Q: What does r2SCAN meta-GGA give for S in an interstitial position (Sᵢ) in L12 hafnium trialuminide?
A: The volume occupied by a single inserted S atom is 22.3 Å3 and the difference in total cell magnetic moment (with minus without one interstitial S atom) is 0.00 Bohr magnetons.

Task: estimate the r2SCAN meta-GGA result for a (20-21)-oriented hexagonal SnGa₄C₄ surface [P6₃mc] (remark: may be polar).
Answer: surface energy σ 1.46 J m⁻²